Calculated properties

bare (0001) surface of α-Al2O3, surface Al atom (bonded to 3 O, and to N of the adsorbate; 0.5 Å above the adsorbate-free surface's top heavy atom) beside the adsorbed product of the step SiMe3(NMe2) → SiMe3* + NMe2*, adsorbed at an areal density of 0.73/nm² / r2SCAN ΔSCF on r2SCAN+rVV10 geometries (remark: its lab check passed, but had no case like this; the product may have lower forms) / EB(Al 2p3/2) − EB(substrate Al 2p3/2): -1.59 eV / initial-state Al 2p3/2 chemical shift referenced to the substrate signal: -1.85 eV / final-state term of ΔEB(Al 2p3/2) relative to the substrate peak: 0.26 eV